Crystal, System, Method, Remark, "Hf 4f7/2 BE (vs. E_vac of the adsorbate-free surface, one-point calibration to experiment) [eV]"
fluorinated monoclinic HfO2(-111) surface (18.3 F/nm²), "surface Hf atom (bonded to 4 F and 4 O; 2.2 Å below the adsorbate-free surface's top heavy atom) beside intact adsorbed WF6, at a coverage of 0.76/nm²", HSE06 ΔSCF on r2SCAN+rVV10 geometries, "its lab check passed, but had no case like this; the surface is metastable, as it has a lower form; its calibration, in a metal, may not carry over; a bond of the surface opens; less sure for a transition metal in a compound", 24.95